Relaxed structures from a DFT study of Si on Al's site at the As core of the 30° Shockley partial in AlAs (F-43m)

They can include metastable forms and reference structures, such as a clean host or a free molecule. Learned potentials proposed many of the starting structures, and made any amorphous part.

The defect in the dipole's cell (Al287As288Si, charge -1), relaxed in r2SCAN:
576
Lattice="21.4726 -19.6914 0.9582 20.3661 19.6914 -0.876 0 0 16.0645" pbc="T T T"
As 12.514 9.407 -0.374
Al 14.849 10.224 -0.253
Al 28.776 10.272 -0.312
As 17.215 6.137 -0.205
As 24.193 6.139 -0.176
Al 19.542 6.953 -0.172
Al 26.504 6.962 -0.231
As 19.519 9.412 -0.185
As 26.474 9.42 -0.233
Al 21.842 10.233 -0.18
As 14.877 12.688 -0.226
Al 17.211 13.507 -0.151
Al 24.17 13.518 -0.174
Al 17.282 3.68 -0.137
Al 24.262 3.681 -0.121
As 21.851 12.692 -0.143
As 17.275 15.967 -0.06
As 24.214 15.977 -0.096
Al 19.609 16.803 -0.036
Al 15.099 0.42 0.059
Al 26.909 -2.864 0.221
As 12.758 -0.408 0.16
Al 12.929 -2.887 0.287
As 29.343 -6.959 0.382
As 31.692 -3.602 0.37
Al 10.692 -6.13 0.465
Al 31.671 -6.088 0.474
As 10.634 -3.668 0.452
As 8.396 -6.974 0.597
Al 6.167 -2.881 0.714
Al 34.046 -2.822 0.829
As 6.348 -0.42 0.843
Al 4.053 0.418 0.943
As 41.259 -0.425 1.079
Al 38.967 0.411 1.138
As 34.208 -0.378 1.229
As 4.252 2.878 1.205
Al 6.604 3.686 1.266
As 6.656 6.149 1.369
Al 34.544 3.749 1.477
As 34.586 6.199 1.511
As 32.236 3.022 1.634
Al 9.003 6.922 1.552
Al 11.347 10.259 1.61
As 11.431 2.728 1.717
As 13.691 6.105 1.714
Al 29.956 7.021 1.656
As 29.938 9.467 1.674
Al 13.77 3.638 1.803
Al 27.726 3.688 1.826
As 20.713 6.137 1.842
As 27.665 6.149 1.769
Al 16.029 6.938 1.79
Al 23.031 6.956 1.832
As 16.019 9.402 1.767
As 23.001 9.414 1.824
Al 18.349 10.225 1.82
Al 25.317 10.237 1.785
As 25.314 12.694 1.823
As 30.079 -0.432 1.916
As 18.464 2.863 1.889
As 25.423 2.861 1.892
Al 20.781 3.68 1.9
As 18.369 12.687 1.857
Al 20.695 13.513 1.874
Al 23.079 16.812 1.934
As 16.308 -0.419 2.045
As 23.258 -0.422 2.033
Al 18.61 0.409 2.023
Al 25.564 0.403 2.001
As 20.753 15.973 1.96
As 18.756 -16.817 2.211
Al 21.074 -15.989 2.174
As 21.143 -13.527 2.249
Al 21.14 -6.15 2.247
As 21.082 -3.692 2.174
Al 16.424 -2.876 2.189
Al 23.399 -2.876 2.179
Si 11.617 0.351 2.15
Al 16.527 -12.688 2.307
Al 23.467 -12.707 2.259
As 16.532 -10.232 2.328
As 23.491 -10.246 2.283
Al 18.846 -9.421 2.284
Al 25.82 -9.435 2.326
As 18.825 -6.964 2.262
As 25.813 -6.974 2.295
Al 14.172 -6.159 2.334
As 14.123 -3.701 2.271
As 28.098 -3.694 2.269
Al 30.421 -2.834 2.305
Al 32.209 0.669 2.301
Al 11.886 -9.417 2.441
Al 28.142 -6.153 2.365
As 30.499 -10.287 2.468
As 11.861 -6.962 2.451
As 32.84 -6.952 2.514
Al 7.257 -6.167 2.631
Al 9.576 -2.885 2.555
Al 35.184 -6.162 2.729
As 7.275 -3.717 2.706
As 35.239 -3.701 2.817
Al 37.594 -2.888 2.913
As 2.882 -0.413 2.946
Al 7.494 0.436 2.874
Al 0.579 0.415 3.018
As 9.691 -0.513 3.127
As 37.811 -0.433 3.122
Al 35.512 0.37 3.22
As 7.772 2.868 3.291
As 35.663 2.853 3.444
Al 33.43 7.008 3.532
Al 10.148 3.563 3.642
As 10.182 6.055 3.587
As 12.513 9.407 3.641
Al 31.143 3.829 3.674
As 31.102 6.263 3.66
Al 12.505 6.928 3.699
Al 28.78 10.251 3.703
As 14.97 2.858 3.842
As 28.888 2.86 3.823
As 17.218 6.139 3.812
As 24.194 6.137 3.838
Al 19.544 6.954 3.844
Al 26.505 6.962 3.782
As 19.519 9.411 3.83
As 26.472 9.417 3.782
Al 14.847 10.228 3.764
Al 21.841 10.232 3.836
As 14.87 12.695 3.791
Al 24.167 13.517 3.845
As 21.951 2.858 3.917
Al 17.292 3.685 3.883
Al 24.259 3.679 3.892
As 21.848 12.691 3.873
Al 17.205 13.51 3.867
As 24.208 15.977 3.926
As 19.789 -0.418 4.036
As 26.691 -0.423 4.042
Al 15.184 0.415 4.048
Al 22.09 0.402 4.025
Al 28.994 0.382 3.961
As 17.263 15.971 3.963
Al 19.598 16.806 3.98
As 12.872 -0.397 4.111
As 22.226 -16.812 4.172
Al 17.599 -15.996 4.232
Al 24.561 -15.99 4.18
As 17.604 -3.695 4.195
As 24.578 -3.699 4.209
Al 19.91 -2.873 4.168
Al 26.899 -2.871 4.244
As 17.668 -13.53 4.299
As 24.629 -13.527 4.266
Al 19.984 -12.708 4.264
Al 26.964 -12.715 4.332
As 20.003 -10.245 4.289
As 26.996 -10.247 4.348
Al 15.371 -9.423 4.345
Al 22.323 -9.429 4.287
As 15.35 -6.97 4.326
As 22.309 -6.969 4.264
Al 17.659 -6.151 4.267
Al 24.633 -6.157 4.289
Al 12.957 -2.897 4.276
As 13.062 -10.238 4.421
As 29.345 -6.954 4.398
As 31.704 -3.593 4.381
Al 29.333 -9.433 4.452
Al 10.724 -6.204 4.507
Al 31.675 -6.083 4.487
As 10.691 -3.762 4.541
As 8.405 -6.994 4.617
Al 6.158 -2.876 4.744
Al 34.081 -2.853 4.83
As 6.333 -0.41 4.886
Al 32.275 0.669 4.89
Al 4.035 0.418 4.979
As 41.229 -0.42 5.087
Al 38.928 0.411 5.163
As 4.245 2.877 5.231
As 34.411 -0.445 5.261
Al 6.595 3.685 5.302
As 6.655 6.148 5.393
Al 34.565 3.754 5.473
As 34.592 6.202 5.52
Al 9.004 6.919 5.564
Al 11.345 10.26 5.624
As 11.391 2.774 5.702
As 32.277 3 5.653
As 13.694 6.109 5.729
Al 29.95 7.018 5.688
As 29.938 9.459 5.699
Al 13.734 3.639 5.812
Al 27.716 3.687 5.816
As 27.659 6.147 5.783
Al 16.028 6.94 5.806
Al 23.031 6.95 5.847
As 16.018 9.403 5.781
As 22.995 9.406 5.84
Al 18.349 10.223 5.836
Al 25.311 10.221 5.802
As 25.299 12.673 5.84
As 18.474 2.863 5.905
As 25.414 2.858 5.905
Al 20.788 3.679 5.918
As 20.714 6.135 5.857
As 18.366 12.683 5.871
Al 20.691 13.51 5.889
As 30.272 -0.366 5.961
Al 18.642 0.409 6.035
Al 25.531 0.401 6.03
As 20.741 15.969 5.972
Al 23.061 16.81 5.951
As 16.355 -0.425 6.053
As 23.235 -0.426 6.056
Al 11.587 0.344 6.147
As 18.744 -16.816 6.227
Al 21.066 -15.988 6.19
As 21.078 -3.693 6.191
Al 16.45 -2.881 6.2
Al 23.394 -2.879 6.197
As 21.139 -13.525 6.265
Al 16.532 -12.686 6.32
Al 23.465 -12.705 6.275
As 16.532 -10.231 6.345
As 23.492 -10.242 6.3
Al 18.845 -9.42 6.3
Al 25.822 -9.43 6.347
As 18.823 -6.963 6.279
As 25.82 -6.965 6.313
Al 14.19 -6.169 6.341
Al 21.138 -6.15 6.264
As 14.153 -3.707 6.268
As 28.122 -3.671 6.283
Al 30.45 -2.797 6.318
Al 28.151 -6.137 6.382
As 30.498 -10.29 6.482
Al 11.905 -9.479 6.455
As 11.907 -7.046 6.461
As 32.837 -6.951 6.53
Al 7.242 -6.206 6.646
Al 9.552 -3.025 6.62
As 7.234 -3.763 6.73
Al 35.179 -6.161 6.754
As 35.224 -3.699 6.857
Al 37.576 -2.879 6.937
As 2.841 -0.416 6.956
Al 0.553 0.419 7.02
Al 7.349 0.417 6.995
As 9.53 -0.625 7.243
As 37.759 -0.419 7.165
Al 35.461 0.436 7.3
As 7.774 2.845 7.318
As 35.658 2.896 7.473
Al 10.162 3.583 7.643
As 10.174 6.071 7.609
Al 33.433 6.984 7.554
Al 31.119 3.758 7.667
As 31.111 6.207 7.669
Al 12.504 6.933 7.71
As 12.512 9.411 7.655
Al 28.773 10.242 7.721
As 14.969 2.853 7.842
As 28.852 2.881 7.831
As 17.219 6.139 7.826
Al 26.502 6.95 7.801
As 19.516 9.41 7.847
As 26.469 9.405 7.799
Al 14.848 10.225 7.779
As 14.874 12.689 7.805
Al 29.024 0.431 7.914
As 21.954 2.857 7.937
Al 17.287 3.683 7.892
Al 24.263 3.677 7.912
As 24.19 6.134 7.856
Al 19.544 6.953 7.859
Al 21.838 10.227 7.852
As 21.839 12.685 7.89
Al 17.206 13.507 7.88
Al 24.156 13.507 7.862
As 24.179 15.964 7.942
As 26.722 -0.415 8.033
Al 15.218 0.405 8.047
As 17.264 15.966 7.97
Al 19.594 16.803 7.994
As 12.968 -0.462 8.068
As 19.785 -0.417 8.068
Al 22.085 0.401 8.055
As 22.218 -16.81 8.188
Al 24.552 -15.985 8.201
As 17.606 -3.695 8.22
As 24.581 -3.693 8.225
Al 19.911 -2.873 8.19
Al 17.602 -15.985 8.255
As 17.667 -13.52 8.32
As 24.626 -13.523 8.282
Al 19.983 -12.702 8.281
As 20.001 -10.24 8.307
Al 22.323 -9.425 8.304
As 15.35 -6.971 8.349
As 22.309 -6.964 8.281
Al 17.659 -6.152 8.289
Al 24.634 -6.152 8.306
Al 13.008 -2.921 8.29
Al 26.906 -2.865 8.254
Al 26.965 -12.722 8.357
As 26.996 -10.253 8.368
Al 15.369 -9.428 8.364
As 29.342 -6.958 8.414
As 31.691 -3.601 8.402
As 13.065 -10.263 8.454
Al 29.331 -9.437 8.467
Al 10.751 -6.312 8.494
Al 31.671 -6.086 8.505
As 10.779 -3.904 8.5
As 8.404 -7.009 8.631
Al 6.119 -2.885 8.763
Al 34.047 -2.821 8.86
As 6.174 -0.421 8.957
Al 3.925 0.433 9.014
As 41.236 -0.424 9.096
Al 38.95 0.413 9.161
As 34.211 -0.376 9.259
As 4.233 2.883 9.251
Al 6.605 3.655 9.334
As 6.656 6.127 9.417
Al 34.544 3.75 9.514
As 34.584 6.199 9.554
Al 9 6.924 9.587
Al 11.345 10.26 9.641
As 11.443 2.803 9.698
As 32.235 3.022 9.668
As 13.708 6.133 9.74
Al 29.955 7.007 9.69
As 29.94 9.45 9.709
As 9.604 -0.632 9.818
Al 13.761 3.671 9.815
As 27.663 6.142 9.803
Al 16.038 6.952 9.821
As 16.022 9.412 9.799
Al 25.313 10.226 9.816
As 18.467 2.864 9.919
As 25.421 2.857 9.926
Al 20.782 3.68 9.932
Al 27.724 3.682 9.861
As 20.713 6.136 9.874
Al 23.03 6.952 9.864
As 22.997 9.408 9.856
Al 18.351 10.228 9.853
As 18.362 12.687 9.89
As 25.307 12.68 9.851
Al 20.686 13.509 9.907
As 30.08 -0.432 9.951
Al 11.802 0.377 10.049
Al 25.559 0.401 10.038
As 20.727 15.967 9.992
Al 23.046 16.805 9.97
As 16.339 -0.419 10.089
As 23.251 -0.421 10.075
Al 18.627 0.41 10.065
As 18.747 -16.815 10.243
Al 21.063 -15.984 10.207
As 21.078 -3.689 10.214
Al 16.447 -2.875 10.224
Al 23.395 -2.876 10.215
As 21.138 -13.523 10.281
Al 16.525 -12.685 10.343
Al 23.463 -12.704 10.292
As 23.489 -10.243 10.316
Al 18.842 -9.418 10.32
As 18.82 -6.96 10.303
As 25.812 -6.973 10.33
Al 21.137 -6.147 10.283
As 14.158 -3.715 10.306
As 28.098 -3.695 10.303
Al 30.421 -2.834 10.339
Al 32.212 0.669 10.335
As 16.527 -10.227 10.369
Al 25.82 -9.435 10.364
Al 14.189 -6.171 10.366
Al 28.142 -6.154 10.4
As 30.496 -10.286 10.5
Al 11.906 -9.48 10.484
As 11.906 -7.048 10.499
As 32.839 -6.95 10.545
Al 9.59 -3.028 10.452
Al 7.25 -6.189 10.656
As 7.262 -3.742 10.725
Al 35.183 -6.161 10.761
As 35.237 -3.7 10.85
Al 37.591 -2.887 10.947
Al 7.537 0.341 10.916
As 2.776 -0.422 10.991
Al 0.507 0.423 11.055
As 37.811 -0.433 11.156
Al 35.512 0.37 11.254
As 7.829 2.79 11.324
As 35.661 2.853 11.481
Al 10.192 3.578 11.645
As 10.184 6.068 11.62
Al 33.43 7.01 11.582
Al 31.143 3.829 11.709
As 31.102 6.263 11.698
Al 12.51 6.938 11.723
As 12.514 9.415 11.672
Al 28.779 10.25 11.732
As 17.22 6.139 11.842
Al 26.503 6.961 11.815
As 26.472 9.415 11.814
Al 14.849 10.233 11.796
As 14.869 12.699 11.824
As 14.962 2.861 11.857
As 28.889 2.861 11.858
Al 17.283 3.682 11.908
Al 24.255 3.678 11.926
As 24.192 6.136 11.871
Al 19.544 6.953 11.876
As 19.519 9.41 11.862
Al 21.84 10.229 11.868
As 21.845 12.687 11.903
Al 17.204 13.511 11.902
Al 24.162 13.512 11.872
As 24.198 15.969 11.944
Al 28.994 0.382 11.995
As 21.947 2.858 11.952
As 17.259 15.971 11.998
Al 19.592 16.805 12.019
As 12.876 -0.434 12.137
As 19.771 -0.414 12.095
As 26.691 -0.423 12.076
Al 15.152 0.408 12.067
Al 22.078 0.402 12.07
As 22.21 -16.808 12.206
Al 24.546 -15.981 12.219
As 17.596 -3.685 12.248
As 24.576 -3.698 12.244
Al 19.904 -2.87 12.212
Al 17.595 -15.994 12.267
As 17.666 -13.528 12.335
As 24.624 -13.52 12.3
Al 19.982 -12.706 12.298
As 20.001 -10.243 12.324
Al 22.321 -9.427 12.321
As 22.307 -6.967 12.298
Al 24.632 -6.155 12.323
Al 17.653 -6.143 12.312
Al 12.973 -2.892 12.294
Al 26.899 -2.871 12.278
Al 26.966 -12.725 12.372
As 26.997 -10.254 12.383
Al 15.368 -9.412 12.389
As 15.343 -6.955 12.382
As 29.346 -6.958 12.432
As 31.704 -3.595 12.415
As 13.062 -10.236 12.492
Al 29.334 -9.439 12.488
Al 10.729 -6.214 12.492
Al 31.675 -6.085 12.521
As 10.714 -3.78 12.477
As 8.407 -6.997 12.641
Al 6.142 -2.871 12.764
Al 34.082 -2.854 12.864
As 6.231 -0.41 12.882
Al 32.279 0.668 12.924
Al 3.967 0.425 12.979
As 41.213 -0.421 13.144
Al 38.917 0.41 13.208
As 34.415 -0.446 13.297
As 4.247 2.877 13.253
Al 6.623 3.636 13.322
As 6.663 6.113 13.421
Al 34.566 3.755 13.512
As 34.594 6.203 13.565
Al 9.007 6.905 13.603
As 11.439 2.812 13.719
As 32.278 2.999 13.688
Al 29.951 7.03 13.723
As 29.936 9.474 13.734
Al 11.345 10.256 13.658
As 9.451 -0.557 13.778
Al 13.753 3.673 13.83
Al 27.716 3.692 13.849
As 13.708 6.134 13.756
As 27.661 6.153 13.817
Al 16.038 6.953 13.835
As 16.025 9.413 13.813
Al 25.314 10.229 13.832
As 18.46 2.863 13.937
As 25.415 2.861 13.938
As 20.711 6.134 13.891
Al 23.029 6.952 13.88
As 22.998 9.409 13.872
Al 18.354 10.229 13.868
As 18.372 12.688 13.904
As 25.307 12.683 13.866
Al 20.697 13.513 13.921
As 30.275 -0.366 13.994
Al 20.779 3.677 13.95
As 20.752 15.972 14.005
Al 23.077 16.81 13.979
As 16.273 -0.409 14.122
As 23.235 -0.424 14.092
Al 11.607 0.372 14.095
Al 18.588 0.408 14.087
Al 25.531 0.403 14.063
Al 21.06 -15.987 14.225
As 21.076 -3.692 14.229
Al 16.418 -2.865 14.246
Al 23.392 -2.878 14.232
As 18.74 -16.817 14.261
As 21.138 -13.525 14.299
Al 23.462 -12.703 14.309
As 23.492 -10.241 14.332
Al 18.845 -9.418 14.336
As 18.822 -6.961 14.317
As 25.821 -6.964 14.344
Al 21.137 -6.149 14.299
As 14.113 -3.671 14.334
As 28.124 -3.672 14.315
Al 16.532 -12.683 14.357
As 16.532 -10.228 14.384
Al 25.822 -9.428 14.376
Al 14.167 -6.135 14.391
Al 28.152 -6.138 14.414
Al 30.451 -2.797 14.351
As 30.499 -10.3 14.52
Al 11.889 -9.419 14.505
As 11.866 -6.966 14.519
Al 9.535 -2.863 14.455
As 32.836 -6.954 14.564
Al 7.248 -6.179 14.664
As 7.26 -3.739 14.732
Al 35.179 -6.162 14.789
As 35.225 -3.7 14.892
Al 7.529 0.368 14.889
Al 37.577 -2.881 14.974
As 2.859 -0.417 15
Al 0.569 0.417 15.067
As 37.76 -0.422 15.212
Al 35.462 0.433 15.339
As 7.797 2.811 15.351
As 35.661 2.892 15.507
Al 10.161 3.553 15.646
Al 33.427 7.006 15.588
Al 31.12 3.765 15.699
As 10.186 6.048 15.655
As 31.111 6.216 15.701
Al 12.509 6.927 15.743
Al 29.027 0.435 15.945
As 14.954 2.862 15.875
As 28.854 2.885 15.862
As 21.951 2.859 15.969
As 19.772 -0.417 16.097
As 26.727 -0.413 16.062
Al 22.076 0.403 16.085
As 22.224 -16.811 16.217
Al 24.56 -15.988 16.224
Al 19.901 -2.873 16.223
Al 17.604 -15.987 16.289
As 24.628 -13.525 16.313
Al 19.985 -12.704 16.315
As 20.006 -10.243 16.338
Al 22.325 -9.426 16.337
As 22.313 -6.966 16.312
Al 24.637 -6.152 16.336
Al 17.651 -6.148 16.322
As 17.591 -3.691 16.253
As 24.585 -3.693 16.256
As 17.67 -13.523 16.352
Al 26.967 -12.723 16.372
As 26.997 -10.253 16.392
Al 15.364 -9.417 16.398
As 15.339 -6.96 16.384
As 13.053 -10.231 16.491
Al 29.332 -9.438 16.499
